## Ca3In2Br8 [C2/m, #12]
r2SCAN+U, scaled to measurement results
Mn²⁺ emission energy (r2SCAN+U): 1.98 eV

## HgCd3Te4 [P-4m2, #115]
r2SCAN+rVV10 results
density: 6.28 g/cm^3
decomposition energy (negative if stable): 3 meV/atom
E_coh per atom: 2.27 eV atom⁻¹

## Ba8CaZn7As8F8 [I-4m2, #119]
r2SCANh results
net spin moment: 0.0 μB per atom

## Ti8C3N2 [C2/m, #12], interstitial phosphorus atom (P(i))
r2SCAN meta-GGA results
remark: with one N atom pushed out of its site, with the framework broken
interstitial phosphorus binding energy: 1.01 eV

## GaGeSe [R-3m, #166], neutral missing selenium atom (v(Se)), selenium chemical potential at its upper limit
r2SCAN+D4 results
energy of formation: 3.5 eV

## Cs16Ag7Nd8CuBr48 [Fm-3m, #225]
HSEsol results
density: 4.60 g/cm^3
decomposition energy (negative if stable): 23 meV/atom

## TiRu7O16 [Immm, #71]
r2SCAN meta-GGA results
rigidity modulus: 106 GPa
E: 279 GPa

## CdZrBr6 [P-31c, #163]
r2SCAN+rVV10 results
density: 4.58 g/cm^3
decomposition energy (negative if stable): 6 meV/atom
E_coh per atom: 3.40 eV atom⁻¹

## Ag4TeO5 [C2/c], neutral O vacancy
r2SCAN meta-GGA results
change in net magnetic moment per vacancy: 0.00 Bohr magnetons

## CoNiAs2 [P-3m1, #164], (10-10)-oriented surface
BEEF-vdW, on RPBE's structures results
H adsorption energy (BEEF-vdW): 0.06 eV
O adsorption energy (BEEF-vdW): 0.80 eV
E_ads(H) − E_ads(O) (BEEF-vdW): -0.75 eV

## Sc4ZrN5 [C2/m, #12]
r2SCAN meta-GGA results
rigidity modulus: 173 GPa
E: 413 GPa

## double perovskite Sr2CuTeO6, (121)-oriented surface
r2SCAN+U+rVV10 results
remark: may be polar
E_surf: 1.5 J/m²